DFT results

- [Cd(NO3)(OH)(H2O)4] in aqueous solution, distorted octahedral, singlet, ligand bound by 1 O; ligand, in any protonation state: nitrate: B3LYP-D4/C-PCM with no outer waters Cd–O(ligand) distance 2.463 angstrom, bond length R(Cd–OH) 2.152 angstrom, shortest Cd–OH2 bond length 2.328 angstrom, max. cadmium–water bond length r(Cd–Ow) 2.586 angstrom